tetragonal AgInV2O6 (P4/mmm) / DFT-r2SCAN / near-Fermi-level density of states (DOS, window half-width ≈ 0.2 eV) 0.285 states/eV per atom / spin polarization P close to the Fermi level 45.66 %
cubic HfMo (Pm-3m) / MS2 / near-Fermi-level density of states (DOS, window half-width ≈ 0.2 eV) 1.776 states/eV per atom / ⟨v_F⟩ 4.337 10⁵ m/s
orthorhombic ZrVSiGe (Pmm2), under biaxial strain of +2.4% in the (001) plane, other dimensions fixed / DFT-PBEsol / near-Fermi-level density of states (DOS, window half-width ≈ 0.2 eV) 0.901 states/eV per atom / energy difference ΔE with respect to the unstrained lattice 19.22 meV atom⁻¹ / direction-averaged in-plane stress σ_ip (positive for tension) 7.760 GPa
orthorhombic AuSbSSe (Amm2) / SCAN / near-Fermi-level density of states (DOS, window half-width ≈ 0.2 eV) 0.228 states/eV per atom / ⟨v_F⟩ 8.863 10⁵ m/s
Ta7W (Im-3m), +4.5% biaxial strain in the (001) plane / PW91 / near-Fermi-level density of states (DOS, window half-width ≈ 0.2 eV) 1.170 states/eV per atom
orthorhombic PtMn2 (Immm) / DFT-PBE (remark: not the ground state; doubtful) / near-Fermi-level density of states (DOS, window half-width ≈ 0.2 eV) 0.922 states/eV per atom / spin polarization P close to the Fermi level -45.43 %
rhombohedral ordered Ta0.5Nb0.5P (R-3m) / WC / near-Fermi-level density of states (DOS, window half-width ≈ 0.2 eV) 0.740 states/eV per atom
orthorhombic ordered W0.5Mo0.5 (Cmmm), (001)-plane biaxial strain: -2.4% / LAK / near-Fermi-level density of states (DOS, window half-width ≈ 0.2 eV) 0.464 states/eV per atom / energy difference ΔE with respect to the unstrained lattice 29.30 meV atom⁻¹ / direction-averaged in-plane stress σ_ip (positive for tension) -12.59 GPa
orthorhombic Cu3NbS2Te2 (Cmm2) / r2SCAN+rVV10 (remark: doubtful) / near-Fermi-level density of states (DOS, window half-width ≈ 0.2 eV) 0.065 states/eV per atom
orthorhombic WTi2VSi4 (Pmm2), under biaxial strain of -2.25% in the (001) plane, other dimensions fixed / DFT-PBE / near-Fermi-level density of states (DOS, window half-width ≈ 0.2 eV) 0.533 states/eV per atom / energy difference ΔE with respect to the unstrained lattice 20.87 meV atom⁻¹ / direction-averaged in-plane stress σ_ip (positive for tension) -10.63 GPa
tetragonal RhNiAl2 (P4/mmm), ε_[001] = -1.2%, uniaxial / DFT-PBEsol / near-Fermi-level density of states (DOS, window half-width ≈ 0.2 eV) 0.436 states/eV per atom / ⟨v_F⟩ 4.410 10⁵ m/s / energy difference ΔE with respect to the unstrained lattice 0.884 meV atom⁻¹ / σ_uniaxial (tensile > 0) -1.245 GPa
orthorhombic Cu2CoPtAl4 (Cmmm), (100)-plane biaxial strain: -1% / DFT-PBEsol / near-Fermi-level density of states (DOS, window half-width ≈ 0.2 eV) 0.386 states/eV per atom / spin polarization P close to the Fermi level -17.07 % / largest on-site spin moment 0.455 Bohr magnetons / energy difference ΔE with respect to the unstrained lattice 0.964 meV atom⁻¹ / direction-averaged in-plane stress σ_ip (positive for tension) -0.912 GPa